According to DFT-LDA, a neutral Si-on-Ge antisite (Si_Ge) (next to 1 Ge, 2 Si and 1 Sn) in ordered Sn0.0625Ge0.125Si0.8125 [Cm, monoclinic] (32-atom cell, from the pure elements) (remark: doubtful: it includes the strain energy of another functional's geometry) has a formation energy of 0.03 eV.

According to DFT-LDA, a neutral Ge vacancy in Ag2In2GeSe6 [Cc] (44-atom cell, from the pure elements) (remark: doubtful: it includes the strain energy of another functional's geometry) has a formation energy of 2.49 eV.

At the SevenNet-l3i5+D3(BJ) (machine-learned potential) level, a neutral Ge-on-Sn antisite (Ge_Sn) (next to 3 S and 3 Se) in ordered Sn0.5Ge0.5S0.5Se1.5 [P3m1, trigonal] (36-atom cell, from the pure elements) shows a formation energy of 0.59 eV.

At the HSE06 hybrid DFT level, a neutral U vacancy in UOSe [P4/nmm] (24-atom cell, from the pure elements) (remark: doubtful: it includes the strain energy of another functional's geometry) shows a formation energy of 9.46 eV.

According to WC, a neutral Cu interstitial defect (Cu_i) in Al2Ga4PAs5 [Pm, monoclinic] (24-atom cell, from the pure elements) (remark: doubtful: it includes the strain energy of another functional's geometry) has a formation energy of 1.84 eV.

At the vdW-DF-C09 level, a neutral Pd vacancy in Pt5Pd3 [R-3m] (32-atom cell, Pd-rich) (remark: doubtful: it includes the strain energy of another functional's geometry) shows a formation energy of 1.53 eV.

According to r2SCAN meta-GGA, neutral interstitial Te (Te_i) in ordered Hg0.2Zn0.8S0.6Te0.4 [Cm, monoclinic] (30-atom cell, from the pure elements) has a formation energy of 2.77 eV.

At the DFT (PBEsol) level, a neutral Cd vacancy defect (Vac_Cd) (site 2 of 5) in ZnCd5S3Se3 [Cm, monoclinic] (24-atom cell, from the pure elements) (remark: doubtful) shows a formation energy of 3.36 eV.

According to PET-OMat-S (machine-learned potential), neutral interstitial In (In_i) in In2NP [Pmm2, orthorhombic] (24-atom cell, from the pure elements) has a formation energy of 2.61 eV.

At the HSE06 hybrid DFT level, a neutral La vacancy defect (Vac_La) (next to 2 Au and 5 Pt) in intermetallic La4Pt3Au [Pmm2, orthorhombic] (32-atom cell, from the pure elements) (remark: doubtful: it includes the strain energy of another functional's geometry) shows a formation energy of 3.25 eV.

At the DFT (PBEsol) level, a neutral Hf vacancy defect (Vac_Hf) in cobalt hafnium fluoride (CoHfF6) [Fm-3m, cubic] (32-atom cell, from the pure elements) shows a formation energy of 12.60 eV.

According to rev-vdW-DF2, a neutral S vacancy defect (Vac_S) (next to 1 Sn and 2 Ti) in hafnium titanium tin sulfide (HfTiSnS6) [Cm, monoclinic] (27-atom cell, from the pure elements) (remark: doubtful: it includes the strain energy of another functional's geometry) has a formation energy of 1.61 eV.

According to r2SCAN meta-GGA, a neutral Si-on-Sn antisite (Si_Sn) (next to 1 Ge, 2 Si and 1 Sn) in ordered Si0.5Ge0.125Sn0.375 [Pmm2, orthorhombic] (32-atom cell, from the pure elements) has a formation energy of -0.11 eV.

According to HSE06 hybrid DFT, neutral interstitial Y (Y_i) in intermetallic Y3Au2Ga [P4/mmm, tetragonal] (24-atom cell, from the pure elements) (remark: doubtful: it includes the strain energy of another functional's geometry) has a formation energy of 4.29 eV.

According to r2SCAN meta-GGA, a neutral Ar interstitial defect (Ar_i) in lithium arsenide (Li3As) [P6_3/mmc, hexagonal] (24-atom cell, As-rich) has a formation energy of 2.60 eV.

At the r2SCAN meta-GGA level, a neutral Al-on-Ru antisite (Al_Ru) (site 2 of 2) in intermetallic Ru2CoAl3 [P4/nmm, tetragonal] (24-atom cell, from the pure elements) shows a formation energy of 0.23 eV.